Within DFT-r2SCAN, monoclinic Au6Zn3Ga (space group P2_1/m) is found to have a density of states at the Fermi level of 0.26 per eV per atom.
Within r2SCAN+U+rVV10, KLiFe2Cl8 (space group C2/m) is found to have a MFA critical temperature Tc of 13 K and a Weiss temperature of -11 K.
rhombohedral Li4CuH5 (space group R-3m) was studied in DFT-r2SCAN, where its m* of holes parallel to the (001) plane equals 0.68 m_e and its hole eff. mass (c direction) equals 1.2 m_e.
Within r2SCAN+rVV10, monoclinic Sr2AuBi2 (space group C2/m) (remark: metallic, and in good metals electrons carry most of the heat) is found to have a ratio of bulk modulus to shear modulus of 2.15, a longitudinal sound velocity of 2.79 km/s, a transverse acoustic velocity of 1.49 km/s, an average sound velocity of 1.67 km/s, a Debye characteristic temperature of 157 K and a minimum lattice thermal conductivity κ_min of 0.32 W/m-K.
Within DFT-r2SCAN, monoclinic LiLa2ReO6 (space group P2_1/c) is found to have a bandgap pressure coefficient αP of -1.9 meV/GPa, a calculated volume deformation potential of the band gap aV of 0.19 eV, a calculated slope of the minimum direct gap vs. ln(V/V0) of 0.76 eV, a log-log slope of magnetic moment versus volume of 0.29 and a modulus of hydrostatic compression of 102 GPa.
tetragonal Sc4MgIr5 (space group P4/mmm) was studied in DFT-r2SCAN, where its bare conduction-electron plasma energy Ep equals 5.26 eV, its lowest bare plasma energy over all polarisations equals 5.19 eV, its −ε1/ε2 at 633 nm equals 0.69, its fraction of incident sunlight absorbed by an opaque specimen equals 37 %, its luminous transmittance of a 10 nm thick film equals 37 % and its avg. Im ε_inter for λ from 800 to 2500 nm equals 44.
Within DFT-r2SCAN, monoclinic SrPO3F (space group P2_1/c) is found to have an electron occupation of the 3p subshell per phosphorus atom of 1.1, a DOS-weighted average of E − E_VBM over occupied P 3p states of -4.49 eV, an electron occupation of the 2p subshell per oxygen atom of 5.1, a DOS-weighted average of E − E_VBM over occupied O 2p states of -2.11 eV, an electron occupation of the 2p subshell per fluorine atom of 5.6 and a DOS-weighted average of E − E_VBM over occupied F 2p states of -5.19 eV.
Within DFT-HSE06, monoclinic Tl2UV2S6 (space group C2/m) is found to have a calculated band gap of 0.74 eV.